Computed values

| compound | system | functional | remark | result |
|---|---|---|---|---|
| gas-phase ion-pair formation e⁻ + InMe(OEt) → InMe⁺ + OEt⁻ + e⁻ | - | B2GP-PLYP-D3(BJ)//ωB97X-D3(BJ) | not checked against measurements | 0 K thermochemical threshold energy 7.56 eV |
| hydroxylated monoclinic ZrO2(-111), with 4.5 bridging OH per nm² | reaction O-H* + InMe3 → O-InMe2* + CH4 (first ligand exchange), 1.33 nm² cell | r2SCAN+rVV10 | not checked against measurements; includes a rearrangement of the surface | energy change on reactant adsorption (adsorbed minus separated) -1.40 eV |
| polar orthorhombic Hf0.5Zr0.5O2 with Sn substituting for 18.8% of the cations | zero external stress, single Hf13Zr13Sn6O64 SQS cell, concerted ferroelectric switching via tetragonal geometry | r2SCAN | the same calculation in r2SCAN+rVV10 missed its lab check; real films switch at far lower fields | theoretical intrinsic coercivity from the steepest slope of the polarization-reversal path, forward 16.0 MV/cm; Ec,int from the path's maximum slope, backward direction 15.5 MV/cm |
| decomposition of adsorbed CHCCHCHC to adsorbed CCHCHC and adsorbed CH on the Ru(10-11) surface | - | r2SCAN+rVV10//rev-vdW-DF2 | not checked against measurements | reaction energy with each species adsorbed separately -1.15 eV |
| gaseous Y(SiH3)3⁺ | doublet, rearranged, cation of: tris(silyl)yttrium | ωB97X-D3(BJ) | - | Hirshfeld atomic charge of Y 0.85 e; integrated spin density on the Y atom (Hirshfeld partitioning) 0.62 |
| a-InGaZnO4 | In atom (with a share of the trapped electrons; neighbours O at 2.18, 2.19, 2.33, 2.35 and 2.49 Å; nearest metal In at 2.94 Å; 5.32 Å from the defect) at interstitial H (charge -1; as a hydroxyl; nearest metals Zn at 2.3 Å, Ga at 2.4 Å, Zn at 2.6 Å, Ga at 2.7 Å and Zn at 2.7 Å) | r2SCAN ΔSCF | not checked against measurements; a learned potential made the glass; the structure isn't a minimum in HSE06; it may ionize in a larger cell; metals trap two of the electrons, and in HSE06 such forms are almost never as stable as charge +1; includes a lasting rearrangement of the glass; without the cell's charged background, about 0.2 eV higher per unit of positive charge | In 3d XPS binding energy shift vs. the mean over In atoms in the defect-free film -0.50 eV |
| HfF4(100) slab | ligand transfer F* + AlCl(CH3)2 → CH3* + AlFCl(CH3), which hands CH3 to a top Hf atom (originally bonded to 6 F), lateral cell area of 1.52 nm² | r2SCAN+rVV10 | - | zero-point correction to the activation barrier from the adsorbed state 0.02 eV; change in zero-point energy from the separated reactants to the transition state 0.09 eV; ΔZPE of adsorption before reaction 0.06 eV; ZPE correction to the reaction energy (separated reactants → separated products) -0.02 eV |
| bare NiSi(010), in the setting Pnma, whose b is the shortest axis | - | r2SCAN+rVV10 | the thin slab distorts; the surface is metastable, as it has a lower form | E_vac − EF 4.8 eV |